Computed values

r²SCAN+rVV10 predicts that ordered BaTe₀.₅Se₀.₃₇₅S₀.₁₂₅ in R3̄m (300 K) has a percentage ratio of third-order to harmonic forces under classical thermal sampling of 20 and a four-phonon scattering as a percentage of all scattering of heat-carrying phonons of 10.
r2SCAN predicts that MgGeN₂ (magnesium germanium nitride) in Cm (600 K) has a percentage ratio of third-order to harmonic forces under classical thermal sampling of 20, a four-phonon scattering as a percentage of all scattering of heat-carrying phonons of 4 and a percentage of κ_lat carried by phonon coherences of 1.
r2SCAN gives CsTlO₂ in R3̄m (300 K) a percentage ratio of third-order to harmonic forces under classical thermal sampling of 24, a four-phonon scattering as a percentage of all scattering of heat-carrying phonons of 9 and a percentage of κ_lat carried by phonon coherences of 7.
r2SCAN predicts that ThPtSn in F4̄3m (300 K) has a percentage ratio of third-order to harmonic forces under classical thermal sampling of 14, a four-phonon scattering as a percentage of all scattering of heat-carrying phonons of 10 and a percentage of κ_lat carried by phonon coherences of 2.
r2SCAN predicts that InAlP2 in I-42d (at 600 K) has a percentage ratio of third-order to harmonic forces under classical thermal sampling of 23, a four-phonon scattering as a percentage of all scattering of heat-carrying phonons of 14 and a percentage of κ_lat carried by phonon coherences of 1.
r²SCAN+U predicts that perovskite gadolinium manganite (300 K) has a percentage ratio of third-order to harmonic forces under classical thermal sampling of 15, a four-phonon scattering as a percentage of all scattering of heat-carrying phonons of 6 and a percentage of κ_lat carried by phonon coherences of 7.
r2SCAN predicts that Li₃LaBi₂ in P3̄m1 (600 K) has a percentage ratio of third-order to harmonic forces under classical thermal sampling of 29, a four-phonon scattering as a percentage of all scattering of heat-carrying phonons of 37 and a percentage of κ_lat carried by phonon coherences of 8.
r²SCAN+U predicts that CoSiF₆ (cobalt(II) hexafluorosilicate) in R3̄ (600 K) has a percentage ratio of third-order to harmonic forces under classical thermal sampling of 21, a four-phonon scattering as a percentage of all scattering of heat-carrying phonons of 24 and a percentage of κ_lat carried by phonon coherences of 15.
r²SCAN+U predicts that CaVSi₂O₆ in C2/c (600 K) has a percentage ratio of third-order to harmonic forces under classical thermal sampling of 20, a four-phonon scattering as a percentage of all scattering of heat-carrying phonons of 17 and a percentage of κ_lat carried by phonon coherences of 19.
r2SCAN predicts that CuAl₂Cr₃Se₈ in R3m (600 K) has a percentage ratio of third-order to harmonic forces under classical thermal sampling of 25, a four-phonon scattering as a percentage of all scattering of heat-carrying phonons of 11 and a percentage of κ_lat carried by phonon coherences of 6.
r2SCAN predicts that CaMn₂As₂ in P3̄m1 (300 K) has a percentage ratio of third-order to harmonic forces under classical thermal sampling of 20, a four-phonon scattering as a percentage of all scattering of heat-carrying phonons of 7 and a percentage of κ_lat carried by phonon coherences of 1.
r2SCAN gives CuF₃ (copper(III) fluoride) in P6₃22 (600 K) a percentage ratio of third-order to harmonic forces under classical thermal sampling of 25, a four-phonon scattering as a percentage of all scattering of heat-carrying phonons of 11 and a percentage of κ_lat carried by phonon coherences of 5.